{"formula": "Tl₂AlF₅", "sg": "P4/mmm, tetragonal", "case": "gap: HSE06, wavelength: 589, thickness: 500", "xc": "r2SCAN with spin-orbit coupling, by independent particles and with the shift to HSE06's gap, at 589 nm", "index of refraction at λ = 589 nm with spin–orbit interaction (if hν is below the direct bandgap)": 1.74, "SOC-included birefringence at 589 nm (if the photon energy is less than the direct gap)": 0.053}
{"formula": "Ta₉O₂₁(PO₄)", "sg": "I4̄, tetragonal", "xc": "r²SCAN", "ΔHf [eV/atom]": -3.04}
{"formula": "PbSb2O6-type CaSb₂O₆", "sg": "P3̄1m, trigonal", "xc": "HSE06, on the structure from r2SCAN", "high-frequency dielectric constant (HSE06)": 3.26}
{"formula": "Bi₂ScS₄Cl", "sg": "C2/m, monoclinic", "xc": "strained cells' stresses (r2SCAN+rVV10)", "P-wave modulus (AMSET input) [GPa]": 88}
{"formula": "Cd₃MnTe₄", "sg": "I4̄2m, tetragonal", "xc": "r2SCAN, with PBEsol+U's ε∞", "εs": 11.3}
{"formula": "Ta₆Mo₅Ir", "sg": "Immm, orthorhombic", "xc": "r²SCAN", "shear modulus G [GPa]": 110, "E [GPa]": 289}
{"formula": "MgHfN₂(001)", "sg": "I4₁/amd, tetragonal", "xc": "r²SCAN", "surface energy γ [J m-2]": 1.40}
{"formula": "inverse spinel Mg2SnO4", "sg": "Imma", "experimental value": "Mg2SnO4 (spinel, Fd-3m): density 4.864 g/cm³ (X-ray density)", "xc": "r²SCAN", "ρ [g cm⁻³]": 4.76, "energy relative to the most stable decomposition products [meV/atom]": 10, "cohesive energy of the solid [eV/atom]": 5.08}
{"formula": "ordered Mg₀.₂Cd₀.₈O", "sg": "I4̄, tetragonal", "xc": "r2SCAN+rVV10", "shear modulus G [GPa]": 19, "E [GPa]": 55}
{"formula": "AgGe₂As₃", "sg": "Cc, monoclinic", "xc": "r²SCAN", "cell volume per atom [A^3/atom]": 23.9}
{"formula": "Li₇TaO₆", "sg": "R3, rhombohedral", "xc": "HSE", "remark": "without LO-TO splitting", "ω_max(Γ) [cm⁻¹]": 768}
{"formula": "Tl₂CuBr₄", "sg": "P4/mmm, tetragonal", "xc": "r²SCAN", "bulk modulus B0 [GPa]": 15}
{"formula": "Bi₃InTe₄", "sg": "Pm, monoclinic", "xc": "r2SCAN+rVV10", "ΔHf [eV/atom]": -0.25}
{"formula": "Li₅Bi₂Fe₃O₁₀", "sg": "P1, triclinic", "xc": "r2SCAN+U", "maximum local magnetic moment [Bohr magnetons]": 3.88, "μ_0M_s [T]": 0.00, "E(lowest non-FM order) − E(FM) [meV per magnetic atom]": -11}
{"formula": "CaZn₃Te₄", "sg": "I4̄2m, tetragonal", "xc": "HSE06 with spin-orbit coupling", "HSE06 band gap including spin-orbit coupling [eV]": 1.86, "split-off energy Δ0 at the valence-band maximum in HSE06 [eV]": 0.885, "HSE06 spin-splitting energy ΔE at the VBM [meV]": 0.000, "linear-in-k spin-splitting parameter of the valence band edge from HSE06 [eV Å]": 0.05, "Rashba contribution to the spin texture at the valence band edge (HSE06) [%]": 0.00, "conduction-band-edge spin splitting calculated with HSE06 [meV]": 0.000}
{"formula": "Pb9(ClO4)2F16", "sg": "R-3", "xc": "DD-r2SCANH with spin-orbit coupling", "DD-r²SCANH direct–fundamental gap difference Eg,dir − Eg [eV]": 0.07}
{"formula": "α-B", "xc": "G0W0@r2SCAN", "calculated minimum direct band gap (G0W0+SOC) [eV]": 2.51, "calculated difference between the direct and fundamental band gaps (G0W0+SOC) [eV]": 0.37}
{"formula": "rhodonite (MnSiO₃)", "xc": "r2SCAN+U", "remark": "the magnetic order is undecided", "total magnetic moment per atom [μB/atom]": 0.20}
{"formula": "NaAg₃HfTe₄", "sg": "P4̄3m, cubic", "xc": "r²SCAN", "maximum directional lattice thermal conductivity at 300 K from the Boltzmann transport equation with r2SCAN [W/(m·K)]": 0.81}
{"formula": "alpha-NaAlO₂", "sg": "R3̄m, rhombohedral", "xc": "r²SCAN", "shear modulus G [GPa]": 107, "E [GPa]": 260}
{"formula": "B19 WIr(100)", "xc": "r²SCAN", "surface energy γ [J m-2]": 2.84}
{"formula": "SnB₄S₇", "sg": "Pmn2₁, orthorhombic", "xc": "Meep, on r2SCAN+rVV10 with the gap of HSE06", "metalens zone efficiency at 532 nm [%]": 80.2}
{"formula": "Cu₂BeGeTe₄", "sg": "I4̄, tetragonal", "xc": "Boltzmann equation in the hybrid HSE06", "coherence (tunnelling) conductivity normalised to total κL at 300 K (HSE06 + BTE) [%]": 0.69, "HSE06 anisotropy ratio (max/min) of the lattice thermal conductivity at 300 K": 1.01, "smallest principal value of the lattice thermal conductivity tensor at 300 K (HSE06) [W/(m·K)]": 9.81, "mean relative phonon linewidth at 300 K (HSE06) [%]": 1.1, "average κL at 300 K (HSE06, BTE) [W/(m·K)]": 9.84}
{"formula": "Zr2Rh3Pd3", "sg": "Pmmm", "case": "(100) surface", "xc": "r²SCAN", "surface energy γ [J m-2]": 2.18}